r²SCAN+U gives ScCrF5 (P21/c) a theoretical band gap of 2.80 eV. r2SCAN predicts that IrTa₇ (#200) has a shear modulus of 97.2 GPa, a Young's modulus of 255 GPa, a Poisson ratio of 0.31, a density of 17.2 g/cm³, a hydrostatic bulk modulus of 229 GPa and a universal anisotropy index of 0.15.